Simulation summary

HSE06 hybrid DFT run on YNi4In [F-43m], neutral Ni vacancy, 24-atom cell, from the pure elements (remark: doubtful: it includes the strain energy of another functional's geometry) finished: E_f = 1.34 eV
HSE06 hybrid DFT run on orthorhombic Ba2WO5 [Pnma], Ru-for-W substitution, 1-in-4 replacement finished: calculated gap between the highest occupied and lowest unoccupied levels = 1.790 eV, total spin moment m_s of the cell = 2 μ_B, highest spin moment of any atom = 1.077 μ_B
GGA-PBEsol run on tetragonal HfO2 [P42/nmc], Bi-for-Hf substitution, 1-in-16 replacement (remark: doubtful: two programs disagree under PBEsol) finished: substitution energy E_sub = 8.19 eV
r2SCAN+D3(BJ) run on W3Mo2S5Se5 [Cm] finished: formation enthalpy = -0.85 eV/atom
GGA-PBEsol run on monoclinic InGaTe3 (0 0 1) [P21/c], 11.0 Å thick layer finished: E_vac − E_CBM = 4.30 eV
HISS run on PdNi4, (110) film, about 9 Å thick ({100} on the underlying cubic axes), with Pt for the outermost Pd (remark: doubtful: the run may have ended in a false, metastable or unconverged electronic or spin state) finished: density of electronic states g(E) within roughly 0.2 eV on either side of the Fermi level = 0.213 states/eV per atom, degree of spin polarisation around E_F = 9.86 %, highest spin moment of any atom = 1.000 μ_B
HSE06 hybrid DFT run on Sr2GeO4 [Fddd], (010) surface, 5.2 Å film finished: calculated direct band gap = 4.294 eV
PET-OMat-S (machine-learned potential) run on Zr2Ru3NiSi3 [Amm2] finished: G_Hill = 75.66 GPa, Young's modulus (Voigt–Reuss–Hill average) = 200.5 GPa, ν_H = 0.325, longitudinal wave speed c_L in a polycrystal = 6.134 km/s, polycrystalline transverse sound velocity = 3.124 km/s, Debye temperature (elastic) = 423.0 K
PBEsol+DMFT run on monoclinic Fe3S4 [C2/m] finished: maximum long-time d-shell magnetic moment in the paramagnetic phase = 1.104 μ_B, largest instantaneous d-shell magnetic moment = 1.968 μ_B, quasiparticle mass enhancement = 2.214
r2SCAN meta-GGA run on tetragonal BaPd2PSb [I4/mmm], neutral Pd-site vacancy (next to 4 Sb), supercell of 30 atoms finished: density of electronic states g(E) within roughly 0.4 eV on either side of the Fermi level = 0.403 states/eV per atom
HISS run on rhombohedral Ag3CuCo2Sn2 [R-3m] finished: density of electronic states g(E) within roughly 0.4 eV on either side of the Fermi level = 0.206 states/eV per atom
MACE-MPA-0 (machine-learned potential) run on triclinic AgAu3Cd2O8 [P-1] finished: G_Hill = 36.58 GPa, Young's modulus (Voigt–Reuss–Hill average) = 97.56 GPa, Γ-point frequency of the computational cell's topmost phonon branch = 565.5 cm^-1, mixing energy relative to Ag2CdO4 and Au2CdO4 in the I41/a structure = -4.980 meV/atom, ν_H = 0.334, longitudinal wave speed c_L in a polycrystal = 3.957 km/s